Simulation summary

Co2Fe2NiPt(11-20) slab in P-3m1, no. 164, 8.1 Å film
functional: GGA-PBEsol
surface energy: 2.4 J/m²

AgS8V4(0 0 1) slab in I-4m2, no. 119, 14.4 Å film
functional: r²SCAN
remark: doubtful: the reference from which the result counts may be unsound
surface energy: -0.4 J/m²

Ag4In in R-3m, (10-11) surface, 10.3 Å film
functional: HSE
remark: doubtful: it includes the strain energy of another functional's geometry
surface energy: 0.6 J/m²

orthorhombic AgInSe2(1 0 0) slab, 7.3 Å film
functional: rMS-RPBEl
remark: doubtful: it includes the strain energy of another functional's geometry
surface energy: 0.2 J/m²

TiV2 in P63/mmc, (10-10) surface, 4.3 Å film
functional: SOGGA
remark: doubtful: it includes the strain energy of another functional's geometry
surface energy: 2.4 J/m²

AuCa4Zn(1 1 0) slab in P4/mmm, no. 123, 10.3 Å film
functional: GGA-PBEsol
surface energy: 0.6 J/m²

Ba2BiCu3O6(1 0 1) slab in P4/mmm, no. 123, 11.0 Å film
functional: HSE
remark: doubtful: it includes the strain energy of another functional's geometry
surface energy: 0.7 J/m²

Au2CuSr(10-10) slab in R-3m, no. 166, 6.4 Å film
functional: GGA-PBEsol
surface energy: 1.1 J/m²